Calculations on the neutral point defect V_W (site 1 of 2) in Mo₄TaW₃ (Pmmm, No. 47) (32-atom supercell, referenced to the pure elements) with r2SCAN yield a ΔEf of 3.86 eV.
Calculations on the (11-20) surface of In4P3As (P3m1) (10.5 Å film) with r2SCAN+D3(BJ)-ATM yield a conduction band minimum below the vacuum level of 3.89 eV.
Calculations on the neutral point defect V_S (site 1 of 3) in EuKS₄Si (P2₁/m, No. 11) (28-atom host supercell) with HSE12 yield a total magnetization of the cell of 26 Bohr magnetons and a largest on-site spin moment of 6.816 Bohr magnetons.
With HSE06, we obtain for a (110)-oriented AsCa₂MgP surface (Cmc2₁, No. 36) (d_slab = 12.2 Å) a mean NN distance of 2.636 Å, a vertical distance between the film's topmost and bottommost nuclei of 11.53 Å and a shortest interatomic contact of 2.466 Å.
Calculations on the point defect P_N in As₃H₄MnNS₆ (R3, No. 146) (sublattice concentration 1/4) with r2SCAN yield a lattice parameter a of 9.335 Å, a cell length c of 11.15 Å, an average nearest-neighbor distance at the 4-coordinate dopant site of 1.411 Å and a change in average atomic volume of 1.907 %.
With LDA, we obtain for the (110) surface of TiNi4 (I4/m) (11.9 Å film) a theoretical bandgap of 0.00 eV.
Calculations on CrIrTi₂ (P4/mmm, No. 123) with r2SCAN+rVV10 (remark: doubtful: a missing or small moment may come from starting with too little spin, or none) yield a density of states within about 0.4 eV of the Fermi energy of 0.815 states/eV per atom.
With r2SCAN, we obtain for W substituting for Sc in ScCo (Pm-3m) (1 in 16) (remark: doubtful: the moment doesn't fit the electron count, so bands are partly filled on this k-mesh) a total magnetization of the cell of 4.795 Bohr magnetons and a largest on-site spin moment of 1.093 Bohr magnetons.
Calculations on a (010)-oriented AgGaSTe surface (Cc, No. 9) (d_slab = 12.7 Å) with LDA yield a theoretical minimum direct band gap of 1.136 eV.
With r2SCAN, we obtain for Co2NiPt3Si6 (Pm) a formation enthalpy of -0.47 eV atom⁻¹.
With HSE06, we obtain for CaPb₂S₄Sn (P2/m, No. 10) a formation enthalpy of -0.92 eV atom⁻¹.
With vdW-DF2, we obtain for Hg₂SSe₂Te₂Zn₃ (Cm, No. 8) a formation enthalpy of -0.39 eV atom⁻¹.
Calculations on the (11-20) surface of IrCo2AgAl4 (R-3m) (6.3 Å film) with HSE06 (remark: doubtful) yield a density of states within about 0.2 eV of the Fermi energy of 0.342 states/eV per atom.
Calculations on a (112̄0)-cut slab of KScSe₂ (approximately 14 Å thick, indexed in the ordered unit cell, with Ag on the outermost K sites) with HSE06 yield a conduction band minimum below the vacuum level of 3.67 eV.
With HSE06, we obtain for the point defect La_Ba in BaGa₂Pt₂Sr (P3̄m1, No. 164) (sublattice concentration 1/4) a density of states within about 0.4 eV of the Fermi energy of 0.549 states/eV per atom.
With HSE06, we obtain for S substituting for O (site 4 of 4) in Ba3Sr4O7 (Immm) (1 in 14) a lattice parameter a of 3.794 Å, a b-axis length of 5.413 Å, a cell length c of 26.87 Å, an average nearest-neighbor distance at the 6-coordinate dopant site of 2.906 Å and a change in average atomic volume of 4.361 %.
With PBEsol+DMFT, we obtain for corundum-type dititanium trioxide (R3̄c, No. 167) a theoretical bandgap of 0.00 eV. As measured, it has a band gap of 0.2 eV (corundum, approximate, semiconducting phase below 390 K).
With r2SCAN, we obtain for the neutral point defect V_Ti in C₃Nb₂Ta₃Ti (P3m1, No. 156) (36-atom host supercell) a density of states within about 0.4 eV of the Fermi energy of 0.430 states/eV per atom.
Calculations on Ti3IrO (Cmcm) with BLYP yield a density of states within about 0.4 eV of the Fermi energy of 0.703 states/eV per atom.
Calculations on a (010)-oriented disodium acetylide surface (Immm, No. 71) (d_slab = 8.1 Å) with LDA (remark: doubtful: it includes the strain energy of another functional's geometry) yield an E_surf of 0.64 J m⁻².
With rVV10, we obtain for an ultrathin sheet of Hf₂Se₄TaTe₂ (C2/m, No. 12) (2-layer) a density of states within about 0.2 eV of the Fermi energy of 0.415 states/eV per atom.
With HSE06, we obtain for Ge₂La₂Sn (P4/mbm, No. 127) a density of states within about 0.4 eV of the Fermi energy of 0.352 states/eV per atom.
With r2SCAN+rVV10, we obtain for CoFe₂NSn (P4/mmm, No. 123) a density of states within about 0.4 eV of the Fermi energy of 0.597 states/eV per atom, a spin polarization near the Fermi level of -33.81 % and a largest on-site spin moment of 2.259 Bohr magnetons.
Calculations on C₆Hf₂NbTa₅ (R3m, No. 160) (dopants far apart) with OFR2 yield a density of states within about 0.4 eV of the Fermi energy of 0.410 states/eV per atom.
With HSE06, we obtain for a (010)-oriented In₅N₂P₃ surface (Cm, No. 8) (d_slab = 5.8 Å) a theoretical bandgap of 1.52 eV.
Calculations on calcium fluorotitanate (Fm3̄m, No. 225) with r2SCAN yield a theoretical bandgap of 5.36 eV.
Calculations on the (110) surface of Ti2NbPd (P4/mmm) (4.5 Å film) with HSE06 yield a density of states within about 0.2 eV of the Fermi energy of 0.927 states/eV per atom.
Calculations on Pd3Au4Bi (I4/mmm) with SOGGA yield a density of states within about 0.4 eV of the Fermi energy of 0.521 states/eV per atom.
Calculations on a (101̄0)-oriented CaCuIn surface (P6̄2m, No. 189) (d_slab = 12.7 Å) with r2SCAN yield a density of states within about 0.2 eV of the Fermi energy of 0.555 states/eV per atom.
With HSE06, we obtain for ditantalum silicide (I4/mcm, No. 140) a density of states within about 0.2 eV of the Fermi energy of 0.382 states/eV per atom.
With r2SCAN, we obtain for the (110) surface of Ba4SrZn5 (P4/mmm) (11.2 Å film) a mean NN distance of 3.324 Å, a vertical distance between the film's topmost and bottommost nuclei of 8.825 Å and a shortest interatomic contact of 3.211 Å.
With HSE06, we obtain for a (112̄0)-oriented AlCu₂Sc₄Zn surface (R3̄m, No. 166) (d_slab = 4.6 Å) a density of states within about 0.2 eV of the Fermi energy of 0.657 states/eV per atom.